DFT results

r2SCAN+D3(BJ) run on monoclinic ordered SbSe0.5S1.5 (Cm) finished: electron band mass = 0.32 m_0
r2SCAN+D3(BJ) run on rhombohedral ordered InSe0.125S0.875 (R3m) finished: electron band mass = 0.17 m_0
r2SCAN+D3(BJ) run on tetragonal CaCuBN (P4/nmm) finished: N(E) within ~0.4 eV of E_F = 0.245 states/eV per atom
r2SCAN meta-GGA run on rhombohedral BaMoF6 (R-3), molybdenum-site chromium, 1 in 4 finished: N(E) within ~0.4 eV of E_F = 0.383 states/eV per atom, electron spin polarization in an energy window around E_F = 100 %, net spin magnetisation per cell = 8 Bohr magnetons, highest spin moment of any atom = 2.363 Bohr magnetons
HSEsol run on orthorhombic CuMnO2F2 (Cmmm) finished: magnetic moment per atom = 0.67 μ_B/atom
r2SCAN+D3(BJ) run on AlBr4 (P-1), neutral H interstitial, 30-atom cell finished: displacement d_max of the most displaced host atom = 0.096 Å
r2SCAN meta-GGA run on (11-20)-oriented rhombohedral ZrInSeS surface (R3m), 5.4 Å film finished: average distance from each atom to its closest neighbor = 2.592 Å, slab thickness d between the centres of the outermost atoms = 4.159 Å, closest atom–atom distance = 2.469 Å
HSE06 hybrid DFT run on rhombohedral ordered Mg0.125Zn0.875O (R3m) finished: calculated maximum gap around the Fermi energy = 2.537 eV, calculated ε(lowest unoccupied) − ε(highest occupied) = 2.537 eV
PET-OMAD-S (machine-learned potential) run on (110)-oriented cubic Ti2WAl surface (Fm-3m), 6.7 Å film finished: surface energy γ = 2.23 J/m^2
r2SCAN meta-GGA run on (11-20)-oriented hexagonal K4MgCdSn2 surface (P-6m2), 7.8 Å film finished: valence band maximum below the vacuum level = 2.59 eV
MACE-MPA-0 (machine-learned potential) run on hexagonal SrAl2As2 (P63/mmc) (remark: without LO-TO splitting) finished: highest-frequency Γ mode without LO–TO splitting = 396 cm^-1
HSE06+D3(BJ) run on monoclinic NbSn2Se3S3 (Cm) finished: volume per atom = 22.6 A^3/atom
B3PW91 run on orthorhombic WCl3Br (Immm) finished: calculated ε(lowest unoccupied) − ε(highest occupied) = 1.480 eV
mBEEF run on chromium triiodide (CrI3), chromium-site titanium in a sheet, 1 in 8 finished: electron affinity (EA) = 4.94 eV
mBEEF run on rhombohedral Y4RuCu2Zn (R-3m), copper-site cadmium, 1 in 8 finished: N(E) within ~0.4 eV of E_F = 0.632 states/eV per atom
PET-OMat-S (machine-learned potential) run on Mg3Pb4S3Se4 (R3m), neutral Pb-on-Mg antisite (site 3 of 3), 42-atom cell, from the pure elements finished: defect formation energy = 1.58 eV
r2SCAN+rVV10 run on Ge2BiSb3Te8 (Cm), neutral Sb interstitial, 42-atom cell finished: displacement d_max of the most displaced host atom = 0.532 Å
rVV10 run on monoclinic ordered Sb2S0.5Te2.5 (C2/m), 2D sheet, 1 layer finished: valence band maximum below the vacuum level = 5.09 eV
WC run on cubic platinum pernitride (PtN2) (Pa-3), platinum-site scandium, 1 in 8 (remark: doubtful: it includes the strain energy of another functional's geometry) finished: substitution energy E_sub = -2.24 eV
HSE06 hybrid DFT run on cubic MgLaZnIn (F-43m) finished: calculated ε(lowest unoccupied) − ε(highest occupied) = 0.000 eV
DFT-LDA run on C14 TaCo2 (P63/mmc) (remark: doubtful: it includes the strain energy of another functional's geometry) finished: heat of formation = -0.24 eV per atom
r2SCAN meta-GGA run on cubic Sr2LaFeO6 (Fm-3m) (remark: not the ground state) finished: electron band mass = 1.15 m_0
DFT-LDA run on (110)-oriented tetragonal ordered Sr0.8Ca0.2Te surface (I4/mmm), 9.8 Å film finished: electron affinity (EA) = 2.45 eV
DFT (PBEsol) run on La2Sb (P4/nmm) finished: N(E) within ~0.2 eV of E_F = 1.259 states/eV per atom